First-principles data

When Mg14MnFeO16 in Pmmm is calculated with r2SCAN+U, the ΔH_f is -2.87 eV/atom.
We ran r²SCAN on SnF3 in C2/c and found that its effective mass of holes at an angle of 13° to [10−1] is 2.7 m0, its effective mass of holes at an angle of 12° to [101] is 7.2 m0 and its hole effective mass along the b axis is 8.6 m0.
When Ir-193 Mossbauer data on Ga3IrSc3Si2 in P-62m is calculated with r²SCAN, the isomer shift (IS) at the Ir site relative to Ir metal is 0.45 mm/s.
When Al3Ru2Co in P4/mmm is calculated with r²SCAN, the plasma energy is 5.24 eV, the Fermi-surface rms average of v_F is 4.54 ×10⁵ m/s, the ρλ is 9.40 ×10⁻¹⁶ Ω m², the lowest Drude plasma frequency is 4.24 eV, the maximum plasma frequency is 5.68 eV and the ρ × λ (best axis) is 8.17 ×10⁻¹⁶ Ω m².
We ran r²SCAN on C15 ZrV2 in Fd-3m and found that its magnetic moment per atom is 0.00 μB/atom.
When ZnAg2Sc in I-4m2 is calculated with r²SCAN, the absorption cross section per particle volume (C_abs/V) for a small sphere immersed in water, 400 to 700 nm is 25 μm²/μm³ and the absorption cross section per particle volume (C_abs/V) for a small sphere immersed in water, 700 to 1350 nm is 5.2 μm²/μm³.
We ran r2SCAN with spin–orbit coupling on CrNa6P4 in P6_3mc and found that its SOC-corrected r2SCAN band gap is 0.63 eV.
When HfZrCo2 in Cmcm is calculated with r²SCAN, the average Bader charge of Hf is 1.34 e, the average Bader charge of Zr is 1.38 e and the average Bader charge of Co is -1.36 e.